First-principles data

At the r2SCAN+rVV10 level, a full inhibitor layer of benzoic acid (bound by PhCOOH → C7H5O2* + ½ H2) on bare (0001) face of ruthenium (1.57 nm² periodic slab, molecular surface concentration 1.9 nm⁻²) shows a maximum gap diameter in the layer after loss of its most weakly bound molecule of 7.0 Å, a vdW surface coverage fraction of 0.85, a largest opening diameter of 2.0 Å and an average elevation of the molecules' outermost atoms above the surface of 2.7 Å.
According to r2SCAN+rVV10, a full inhibitor layer of aniline (bound by aniline + Cl* → C6H6N* + HCl) on α-cristobalite SiO2(101) with 4.9 Cl per nm² (1.63 nm² cell, 4.9 molecules per nm²) (remark: this layer may not form) has a maximum gap diameter in the layer after loss of its most weakly bound molecule of 3.0 Å, a vdW surface coverage fraction of 0.97, a largest opening diameter of 0.5 Å and an average elevation of the molecules' outermost atoms above the surface of 4.1 Å.
At the r2SCAN+rVV10 level, a full inhibitor layer of trimethoxy(propyl)silane (bound by Si(nPr)(OMe)3 + H* → SiC5H13O2* + CH4O) on O-terminated TiN(111) with 1 ML O on the sites of the next N layer and H on 1/3 of the O atoms (1.62 nm² periodic slab, molecular surface concentration 1.8 nm⁻²) shows a maximum gap diameter in the layer after loss of its most weakly bound molecule of 6.4 Å, a vdW surface coverage fraction of 0.82, a largest opening diameter of 3.6 Å and an average elevation of the molecules' outermost atoms above the surface of 4.8 Å.
According to r2SCAN+rVV10, a full inhibitor layer of butylamine (bound by BuNH2 → C4H10N* + ½ H2) on bare (111) face of copper (1.48 nm² periodic slab, molecular surface concentration 6.1 nm⁻²) (remark: the full layer is unfavourable at 200 °C and 100 Pa) has a maximum gap diameter in the layer after loss of its most weakly bound molecule of 3.3 Å, a vdW surface coverage fraction of 0.98, a largest opening diameter of 0.4 Å and an average elevation of the molecules' outermost atoms above the surface of 7.5 Å.